Calculations on an O atom (bonded to 1 In and 2 Ga at 1.83 to 2.13 Å) in amorphous InGaZnO4 (defect-free, quenched sample 7) with DFT-r2SCAN (remark: such values missed their lab check; a learned potential made the glass) yield a ¹⁷O NMR quadrupolar coupling parameter C_Q of 5.18 MHz and an electric-field-gradient (EFG) asymmetry η of 0.52.